| Formula | System | Functional | Remark | Result |
|---|---|---|---|---|
| held-flat layered hexagonal Al₀.₇₅Sc₀.₂₅N with 6.25% O substituting on the anion sublattice and 2.08% charge-compensating vacancies on the cation sublattice | clamped to the wurtzite phase's (0001) plane at -1% biaxial strain, one quasi-random Al35Sc12N45O3 cell | HSE06 on r2SCAN+rVV10 geometries | this method missed its lab check | theoretical band gap (counting any defect levels) 3.1 eV |
| polar orthorhombic (Pca21) Hf₀.₅Zr₀.₅O₂ with Sc on 12.5% of the cation sites and compensating vacancies on 3.12% of the O sites | (001) film at +2% biaxial strain, one quasi-random Hf14Zr14Sc4O62 cell, uniform polarization reversal through the tetragonal structure | HSE06 on r2SCAN+rVV10 geometries | the tetragonal structure is distorted | theoretical band gap (at the transition state) 5.5 eV |
| anatase TiO2 with 4 P for Ti and 1 Ti vacancy in 12 formula units | lowest arrangement found, stress-free, space group P1 | HSE06 on r2SCAN+rVV10 geometries | not checked against measurements; the anatase cell is partly reconstructed | theoretical band gap 4.3 eV |
| zinc blende ZnO with Mn on 33.3% of the cation sites | stress-free, one quasi-random Zn32Mn16O48 cell | HSE06 on r2SCAN+rVV10 geometries | this method missed its lab check; an electronic state is unsure; a structure has almost no gap, so the k-mesh may be too coarse | theoretical band gap (counting any defect levels) 0.9 eV |
| polar orthorhombic (Pca21) HfO2 with Sn on 6.25% of the cation sites | clamped to the polar phase's (001) plane at +2% biaxial strain, in its own lowest orientation, one quasi-random Hf30Sn2O64 cell | GGA-PBEsol | not checked against measurements | theoretical band gap (counting any defect levels) 3.8 eV |
| antipolar orthorhombic (Pbca) ZrO2 with La on 6.25% of the cation sites and compensating vacancies on 1.56% of the O sites | clamped to the polar phase's (111) plane at +2% biaxial strain, in its own lowest orientation, one quasi-random Zr30La2O63 cell | HSE06 on r2SCAN+rVV10 geometries | not checked against measurements | theoretical band gap (counting any defect levels) 5.3 eV |
| Hf₀.₅Zr₀.₅O₂:(La,Ta) in the polar Pca2₁ phase, on 6.25% and 6.25% of cation sites respectively | clamped to the polar phase's (001) plane at +2% biaxial strain, in its own lowest orientation, one quasi-random Hf14Zr14La2Ta2O64 cell | GGA-PBEsol | not checked against measurements | theoretical band gap (counting any defect levels) 3.7 eV |
| HfO₂:(Ba,Nb) in the polar Pca2₁ phase, on 6.25% and 12.5% of cation sites respectively | stress-free, one quasi-random Hf26Nb4Ba2O64 cell, uniform polarization reversal with oxygen crossing the cation planes, through Pbcm | HSE06 on r2SCAN+rVV10 geometries | - | theoretical band gap (at the transition state) 4.2 eV |
| zinc- and tungsten-codoped wurtzite GaN, with 6.25% and 2.08% of cation sites occupied, respectively | stress-free, one quasi-random Ga44Zn3WN48 cell | HSE06 on r2SCAN+rVV10 geometries | this method missed its lab check | theoretical band gap (counting any defect levels) 2.4 eV |
| zb-ZnO supercell with Na substituted at 8.33% of the cation positions and 4.17% of the O positions emptied to compensate | stress-free, one quasi-random Zn44Na4O46 cell | DFT-LDA | the same calculation in HSE06 missed its lab check | theoretical band gap (counting any defect levels) 0.6 eV |
| GaN in the NaCl (B1) structure containing 4.17% zinc and 4.17% germanium on the metal sites | stress-free, one quasi-random Ga44Zn2Ge2N48 cell | HSE06 on r2SCAN+rVV10 geometries | this method missed its lab check | theoretical band gap (counting any defect levels) 1.6 eV |
| germanium and cerium co-doped tetragonal-phase Hf₀.₅Zr₀.₅O₂ (P42/nmc), at 6.25% and 6.25% of cation sites, respectively | stress-free, one quasi-random Hf14Zr14Ge2Ce2O64 cell | r²SCAN | not checked against measurements | theoretical band gap (counting any defect levels) 2.4 eV |
| GaN in the NaCl (B1) structure containing 12.5% calcium and 12.5% tin on the metal sites | stress-free, one quasi-random Ga36Ca6Sn6N48 cell | HSE06 on r2SCAN+rVV10 geometries | this method missed its lab check | theoretical band gap (counting any defect levels) 2.2 eV |
| α-In₂Se₃-type monolayer of In₂S₂Se (S-In-Se-In-S from the bottom) | relaxed from a polar start, fourfold metal below and sixfold above | r2SCAN+rVV10 | not checked against measurements; another form is lower than the polar one | theoretical band gap 1.2 eV |
| polar orthorhombic (Pca21) ZrO₂ with Ho on 12.5% of the cation sites and compensating vacancies on 3.12% of the O sites | stress-free, one quasi-random Zr28Ho4O62 cell | HSE | not checked against measurements; a more distorted form of the stress-free polar phase is lower; 4f levels left out | theoretical band gap (counting any defect levels) 5.1 eV |
| scandium and vanadium co-doped tetragonal-phase Hf₀.₅Zr₀.₅O₂ (P42/nmc), at 9.38% and 9.38% of cation sites, respectively | stress-free, one quasi-random Hf13Zr13Sc3V3O64 cell | HSE06 on r2SCAN+rVV10 geometries | not checked against measurements | theoretical band gap (counting any defect levels) 3.7 eV |